hybrid DFT (HSE06) gives the Sc_Hf–F_O center in o-HfO2 (space group Pca21) (charge +1, spin 1/2, on the O site with 3 Hf at a mean 2.10 Å, about C1 symmetry, nucleus: O with 3 Hf at 2.06 to 2.14 Å, 2.67 Å from the atom with the most spin) (remark: a lower, rearranged state exists; the electron may be partly the host's own) a Fermi contact hyperfine coupling a_iso of ¹⁷O of -5.58 MHz, a ¹⁷O dipolar hyperfine coupling T (A∥ = a_iso + 2T) of -6.95 MHz, a ¹⁷O quadrupolar coupling constant CQ of 1.06 MHz, a quadrupole asymmetry parameter of 0.69, a Voronoi spin population of the atom of 0.038 electrons and a s contribution to the site's PAW-sphere spin magnetisation of 0.001 electrons.

r²SCAN+rVV10 gives the band of the O-H stretch of weakly hydrogen-bonded OH bonded to Mo and Si (one mode per cell) at the reacting site after the step O-MoOCl3* + H → O-MoOCl2* + HCl (earlier: MoOCl4 binds at O-H and loses Cl as HCl) on α-cristobalite SiO2(101) with 4.9 single silanols per nm² (1.6 nm² cell) (remark: such values missed their lab check in r2SCAN+rVV10; the product may have lower forms; rough for a hydrogen-bonded group) a ν_anh (Morse estimate) of 3390 cm⁻¹.